Calculated properties

| Compound | Symmetry | Case | Theory | Remark | Result |
|---|---|---|---|---|---|
| AlAs4Ga3 | Cm, no. 8 | (001) biaxial strain, ε = -0.5% | GFN1-xTB (tight binding) | - | E(ε) − E(0) 0.329 meV atom⁻¹; average in-plane normal stress (+ tensile, − compressive) -0.471 GPa |
| Cd8S3Te5 | P3m1, no. 156 | +1% strain applied along the [0001] axis | DFT-PBEsol | - | E(ε) − E(0) 0.425 meV atom⁻¹; uniaxial tensile stress (negative in compression) 0.560 GPa |
| In2GaAlO6 | R3 | -0.75% uniaxial strain along [1-100] | MACE-MPA-0 (machine-learned potential) | - | E(ε) − E(0) 0.464 meV atom⁻¹; uniaxial tensile stress (negative in compression) -1.802 GPa |
| Y3TlZnP4 | P-43m | +1.6% biaxial strain in the (001) plane | DFT-PBE | - | E(ε) − E(0) 2.877 meV atom⁻¹; average in-plane normal stress (+ tensile, − compressive) 0.945 GPa |
| Cd2MgSeTe2 | Cm, no. 8 | -1.5% strain applied along the [010] axis | DFT-PBEsol | - | E(ε) − E(0) 0.964 meV atom⁻¹; uniaxial tensile stress (negative in compression) -0.605 GPa |
| GeRb2Se3 | C2/m, no. 12 | (001) biaxial strain, ε = +3% | DFT-PBEsol | - | E(ε) − E(0) 4.508 meV atom⁻¹; average in-plane normal stress (+ tensile, − compressive) 0.688 GPa |
| Al12NbTa2Ti | Pmmm, no. 47 | +2.25% shear deformation between [010] and [001] | PET-MAD-S 1.6 (machine-learned potential) | - | E(ε) − E(0) 2.597 meV atom⁻¹; τ_shear 2.368 GPa |
| Hf2NbO8Zr | Pmm2, no. 25 | (001) biaxial strain, ε = +1% | DFT-PBE | - | E(ε) − E(0) 3.660 meV atom⁻¹; average in-plane normal stress (+ tensile, − compressive) 5.454 GPa |
| AsNbPTa | Imm2, no. 44 | (100) biaxial strain, ε = -0.5% | SevenNet-0 (machine-learned potential) | - | E(ε) − E(0) 0.744 meV atom⁻¹; average in-plane normal stress (+ tensile, − compressive) -1.400 GPa |
| hexagonal Ge2Sb2Te5 | P-3m1, no. 164 | uniaxially strained by +2% along [11-20], zero transverse strain | rev-vdW-DF2 | - | E(ε) − E(0) 2.946 meV atom⁻¹; uniaxial tensile stress (negative in compression) 1.571 GPa |
| MAX-phase CGaMo2 | - | (0001) biaxial strain, ε = +1.5% | PET-OMat-S (machine-learned potential) | - | E(ε) − E(0) 4.545 meV atom⁻¹; average in-plane normal stress (+ tensile, − compressive) 3.451 GPa |
| InN | - | (0001) biaxial strain, ε = +1.5% | DFT-PBE | - | E(ε) − E(0) 5.192 meV atom⁻¹; average in-plane normal stress (+ tensile, − compressive) 3.385 GPa |
| Al2AsGaSb2 | Imm2, no. 44 | (001) biaxial strain, ε = +0.5% | CHGNet 0.3.0 (machine-learned potential) | - | E(ε) − E(0) 0.123 meV atom⁻¹; average in-plane normal stress (+ tensile, − compressive) 0.151 GPa |
| O7WZn4 | F-43m, no. 216 | (111) biaxial strain, ε = -1% | DFT-PBE | doubtful: it includes the strain energy of another functional's geometry | E(ε) − E(0) 12.59 meV atom⁻¹ |
| rutile GeO2 | P42/mnm | +0.8% biaxial strain in the (001) plane | DFT-PBE | - | E(ε) − E(0) 0.951 meV atom⁻¹; average in-plane normal stress (+ tensile, − compressive) 2.338 GPa |
| GaInSSe | P-6m2, no. 187 | (0001) biaxial strain, ε = -1% | PET-MAD-S 1.6+D3(BJ) (machine-learned potential) | - | E(ε) − E(0) 1.713 meV atom⁻¹; average in-plane normal stress (+ tensile, − compressive) -1.113 GPa |
| Al7Pt3 | Im-3m, no. 229 | (110) biaxial strain, ε = -3% | DFT (LDA) | doubtful | E(ε) − E(0) 20.06 meV atom⁻¹ |
| TiTaSiGe | Pmmm | +2% biaxial strain in the (001) plane | MACE-MPA-0 (machine-learned potential) | - | E(ε) − E(0) 5.897 meV atom⁻¹; average in-plane normal stress (+ tensile, − compressive) 2.932 GPa |
| As3Ga2In | Imm2, no. 44 | +3% strain applied along the [001] axis | GFN1-xTB (tight binding) | - | E(ε) − E(0) 3.535 meV atom⁻¹; uniaxial tensile stress (negative in compression) 1.591 GPa |
| AlGaSb2 | R3m, no. 160 | (0001) biaxial strain, ε = +1.2% | DFT-PBEsol | - | E(ε) − E(0) 2.816 meV atom⁻¹; average in-plane normal stress (+ tensile, − compressive) 1.321 GPa |
| cubic perovskite GeO3Pb | - | -1% strain applied along the [001] axis | vdW-DF-cx | - | E(ε) − E(0) 0.795 meV atom⁻¹; uniaxial tensile stress (negative in compression) -2.157 GPa |
| 2H-CSi | - | uniaxially strained by -3% along [1-100], zero transverse strain | DFT-PBE | - | E(ε) − E(0) 15.21 meV atom⁻¹; uniaxial tensile stress (negative in compression) -15.67 GPa |
| AlInP2 | P3m1, no. 156 | (0001) biaxial strain, ε = +0.5% | DFT-PBE | - | E(ε) − E(0) 0.545 meV atom⁻¹; average in-plane normal stress (+ tensile, − compressive) 0.743 GPa |
| Ag7Li | Fm-3m, no. 225 | -0.8% strain applied along the [110] axis | PET-OMAD-S (machine-learned potential) | - | E(ε) − E(0) 0.372 meV atom⁻¹; uniaxial tensile stress (negative in compression) -0.903 GPa |
| hcp Cu | P63/mmc, no. 194 | +2.25% (10-10) biaxial strain, out-of-plane dimension fixed | GFN1-xTB (tight binding) | - | E(ε) − E(0) 7.188 meV atom⁻¹; average in-plane normal stress (+ tensile, − compressive) 3.107 GPa |
| Al7In2Ni6 | R3, no. 146 | -1.2% strain applied along the [1-100] axis | PET-OMAD-S (machine-learned potential) | - | E(ε) − E(0) 1.145 meV atom⁻¹; uniaxial tensile stress (negative in compression) -2.151 GPa |
| Co4GeSi3 | R3, no. 146 | +1.12% shear deformation between [11-20] and [0001] | PET-OMat-S (machine-learned potential) | - | E(ε) − E(0) 0.434 meV atom⁻¹; τ_shear 1.107 GPa |
| cubic Cl3CsHg | Pm-3m, no. 221 | +0.75% strain applied along the [110] axis | PBEsol+D3 | - | E(ε) − E(0) 0.200 meV atom⁻¹; uniaxial tensile stress (negative in compression) 0.288 GPa |
| GaK2Li3O4 | P21/c, no. 14 | (001) biaxial strain, ε = +1.6% | DFT-PBE | - | E(ε) − E(0) 1.609 meV atom⁻¹; average in-plane normal stress (+ tensile, − compressive) 1.436 GPa |
| Fe2O5Ti | Cmc21, no. 36 | +1.5% strain applied along the [100] axis | rigid-ion Morse (force field) | - | E(ε) − E(0) 1.785 meV atom⁻¹; uniaxial tensile stress (negative in compression) 3.406 GPa |
| AsGa | - | +2.25% shear deformation between [110] and [001] | MACE-MPA-0 (machine-learned potential) | - | E(ε) − E(0) 1.710 meV atom⁻¹; τ_shear 1.030 GPa |
| AlGa5InSb7 | R3m, no. 160 | (10-10) biaxial strain, ε = +2.4% | DFT-PBE | - | E(ε) − E(0) 9.378 meV atom⁻¹; average in-plane normal stress (+ tensile, − compressive) 2.004 GPa |